Q: What does PET-OMAD-S (machine-learned potential) give for CaGeRhSi2 (I4mm, #107) (remark: without LO-TO splitting)?
A: The highest optical phonon frequency at Γ is 363 cm-1.

Q: What does PBEsol give for tin replacing gallium (Sn(Ga)) (4-fold site) in Ga4O8V (C2/m, #12) (sublattice concentration 1/8)?
A: The substitutional energy is 2.4 eV.

Q: What does r2SCAN give for Co16Cu3NiTi4 (P-43m, #215) (remark: doubtful)?
A: The electronic DOS in a window of about ±0.4 eV centered on the Fermi energy is 0.935 states/eV per atom, the spin polarisation near the Fermi level is -54.95 %, the maximum local spin moment is 1.792 μ_B and the formation energy referenced to the F-43m phases of TiCo4Cu and TiCo4Ni is -0.284 meV atom⁻¹.

Task: estimate the r2SCAN result for boron replacing carbon (BC) in C4CoHgN4Se4 (I-4, #82) (25% B-doped).
Answer: cell length a 11.23 Å, cell length c 4.984 Å, avg. dopant–NN distance 1.293 Å and relative change in volume per atom 1.406 %

Task: estimate the r2SCAN+rVV10 result for phosphorus replacing germanium (PGe) (site 7 of 9) in ordered Sn0.25Ge0.5625Si0.1875 (P1, #1) (sublattice concentration 1/18) (remark: doubtful).
Answer: substitutional energy 0.3 eV

Q: What does PBEsol give for Cd4MnS4Se (I-4, #82)?
A: The Debye temperature ΘD from the average sound velocity is 215.0 K.

Task: estimate the PBEsol result for ordered Mo0.5W0.5O3 (P1, #1).
Answer: density 5.627 g/cm³, avg. NN distance rNN 1.789 Å, cell length a 5.376 Å, b lattice parameter 5.380 Å, cell length c 5.398 Å and average distance between Mo and its 3 nearest neighbours 1.782 Å

Q: What does PBEsol give for ordered Sc2Hf0.5Ti1.5Ir3 (Cm, #8)?
A: The electronic DOS in a window of about ±0.4 eV centered on the Fermi energy is 0.472 states/eV per atom and the formation energy referenced to the R-3m phases of Sc2Hf2Ir3 and Sc2Ti2Ir3 is 8.930 meV atom⁻¹.

Q: What does r2SCAN+rVV10 give for MnGeSe4 (P2/m)?
A: The magnetic moment per atom is 0.5 μ_B/atom.

Q: What does PBEsol give for the (10-10) surface of AgIn3La3Rh2 (P-62m, #189) (thickness t = 13.1 Å)?
A: The work function φ is 2.8 eV.

Q: What does r2SCAN give for a neutral native germanium interstitial (Ge(i)) in CoGe4Ni6 (P3m1, #156) (33-site supercell) (remark: doubtful: the average over energy may be far from the value at the Fermi level itself, and can even change the other way)?
A: The electronic DOS in a window of about ±0.4 eV centered on the Fermi energy is 0.518 states/eV per atom.

Q: What does LDA give for a film with its surfaces parallel to the (010) planes of ordered Mg0.5Hg0.5S (thickness t ≈ 9 Å (ordered-cell indices), Zn substitution at the outermost Hg sites)?
A: The ionization potential (IP) is 6.2 eV.

Q: What does HSE06 give for the (100) surface of AgBr6Cs2Cu (I4/mmm, #139) (thickness t = 14.8 Å)?
A: The ionization potential (IP) is 6.8 eV.

Task: estimate the AM05 result for As substituting for Te (next to 2 Cd and 2 Mg) in MgCd3Te4 (Amm2) (1 in 16).
Answer: calculated largest Eg near the Fermi energy 0.973 eV and calculated gap between the highest occupied and lowest unoccupied levels 0.000 eV

Q: What does HSE06 give for the (110) surface of O4SnSr2 (Cmce, #64) (thickness t = 13.0 Å)?
A: The electron affinity (EA) is 2.2 eV.

Q: What does HSE06 give for the neutral sulfur vacancy (VS) (3-fold site) in CaS4Sn2 (Ama2, #40) (28-site supercell)?
A: The average outward relaxation of the first-neighbor shell around the defect is -0.588 Å and the maximum displacement of a host atom from its unrelaxed position is 0.661 Å.

Task: estimate the HSE03 result for the (010) surface of Cd2CuGaS4 (Cm, #8) (thickness t = 9.7 Å).
Answer: ionization potential (IP) 5.6 eV

Q: What does HISS give for Cl2Li (P-1, #2)?
A: The calculated minimum direct band gap is 5.045 eV.

Q: What does HISS give for Li3MgPd18W2 (I4mm, #107)?
A: The volume is 15 Å³/atom.

Task: estimate the BEEF-vdW result for a neutral N vacancy (next to 2 Ca, 3 Hf and 1 Sc) in CaScHf2N4 (Imma) (32-atom cell, from the pure elements) (remark: doubtful: it includes the strain energy of another functional's geometry).
Answer: defect formation enthalpy ΔHf 3.9 eV

Task: estimate the HSE03 result for silicon replacing germanium (SiGe) (9-fold site) in Ge4Ni6Sc (P-6m2, #187) (sublattice concentration 1/12).
Answer: electronic DOS in a window of about ±0.4 eV centered on the Fermi energy 0.397 states/eV per atom

Q: What does HSE06 give for antimony replacing platinum (SbPt) in a sheet of HfPtS6Sn (sublattice concentration 1/4)?
A: The calculated largest Eg near the Fermi energy is 0.898 eV and the maximum local spin moment is 0.143 μ_B.

Task: estimate the r2SCAN+rVV10 result for the neutral tellurium vacancy (VTe) (site 2 of 3) in ordered W0.5Mo0.5S1.25Te0.75 (P3m1, #156) (48-site supercell).
Answer: net spin magnetisation per cell 0.088 μ_B and maximum local spin moment 0.029 μ_B

Task: estimate the HSE06 result for the (11-20) surface of AlAsC2Mn4 (P-6m2, #187) (thickness t = 5.8 Å).
Answer: magnetic moment per atom 1.5 μ_B/atom